First-principles data

| compound | case | functional | remark | log10 of the equilibrium fractional coverage by the intact molecule, ignoring reactions (250 °C) |
|---|---|---|---|---|
| clean TiN(100) surface | bis(tert-butylimido)bis(dimethylamido)molybdenum adsorbed on a full inhibitor layer of pyridine (bound by pyridine → C5H4N* + ½ H2; 4.5 per nm²), less one molecule per cell,, surface cell area 1.78 nm², p = 10 Pa | transition-state theory on r²SCAN+rVV10 | not checked against measurements; with estimated vibrations | -9.6 |
| methylated amorphous SiO2 (a model of SiOCH), with 2.8 Si-CH3 and 1.4 OH per nm² | SiCl4 adsorbed, 1.45 nm² cell, gas at 10 Pa | transition-state theory on rev-vdW-DF2//r²SCAN+rVV10 | not checked against measurements; one patch of a glass that a learned potential made; the slab may have a lower form | -8.4 |
| amorphous Si3N4 with 4.3 NH2 and 4.3 NH per nm² | dicarbonyl(methylcyclopentadienyl)(nitrosyl)molybdenum adsorbed on a full inhibitor layer of acetic acid (bound by AcOH + NH2* → C2H3O2* + NH3; 4.3 per nm²), 1.16 nm² cell, gas at 10 Pa | transition-state theory on optB88-vdW//r²SCAN+rVV10 | not checked against measurements; one patch of a glass that a learned potential made; the slab has a lower form; with estimated vibrations | -4.5 |
| bare W(110) surface | tetrakis(dimethylamido)hafnium adsorbed on a full inhibitor layer of trimethoxy(phenyl)silane (bound by SiPh(OMe)3 → SiC9H13O3* + ½ H2; 1.3 per nm²), surface cell area 1.48 nm², p = 10 Pa | transition-state theory on rev-vdW-DF2//r²SCAN+rVV10 | not checked against measurements; with estimated vibrations | -7.1 |
| bare Ru(0001) | HfI4 adsorbed, 1.01 nm² cell, gas at 10 Pa | transition-state theory on optB88-vdW//r²SCAN+rVV10 | not checked against measurements | 0.0 |
| amorphous Al₂O₃ surface with an OH density of 7.2 nm⁻² | Mo(CO)6 adsorbed on a full inhibitor layer of hexanethiol (bound by HexSH + OH* → C6H13S* + H2O; 4.5 per nm²), less one molecule per cell,, surface cell area 1.11 nm², p = 10 Pa | transition-state theory on ωB97M-V//r²SCAN+rVV10 | not checked against measurements; one patch of a glass that a learned potential made; the slab has a lower form; with estimated vibrations | -7.7 |
| amorphous TiO2 with 4.1 OH per nm² | bis(acetylacetonato)dioxomolybdenum adsorbed, 1.46 nm² cell, gas at 10 Pa | transition-state theory on r²SCAN+rVV10 | not checked against measurements; a lower, reacted state exists; one patch of a glass that a learned potential made | -0.4 |
| bare Cu(111) surface | tricarbonyl(2,3-dimethylbutadiene)ruthenium adsorbed on a full inhibitor layer of acetylacetone (enol) (bound by Hacac → C5H7O2* + ½ H2; 2.7 per nm²), surface cell area 1.48 nm², p = 10 Pa | transition-state theory on r²SCAN+rVV10 | not checked against measurements; the inhibitors move aside, over an unknown barrier; with estimated vibrations | -9.5 |
| bare Mo(110) surface | (diethylamino)trimethylsilane adsorbed, surface cell area 1.12 nm², p = 10 Pa | transition-state theory on rev-vdW-DF2//r²SCAN+rVV10 | this method missed its lab check on desorption | -5.7 |
| amorphous HfO₂ surface with an OH density of 6.7 nm⁻² | HfCl4 adsorbed on a full inhibitor layer of butylamine (bound by BuNH2 + OH* → C4H10N* + H2O; 4.2 per nm²), surface cell area 1.19 nm², p = 10 Pa | transition-state theory on optB88-vdW//r²SCAN+rVV10 | not checked against measurements; it binds more strongly between the inhibitors; one patch of a glass that a learned potential made; rates may be too high at low temperature; with estimated vibrations | -8.2 |
| pristine Si₀.₅Ge₀.₅(100) with tilted dimers in a p(2×2) arrangement | (tert-butyl)phosphine adsorbed, surface cell area 1.22 nm², p = 10 Pa | transition-state theory on HSE06-D3(BJ)//r²SCAN+rVV10 | not checked against measurements; one random arrangement of the alloy | 0.0 |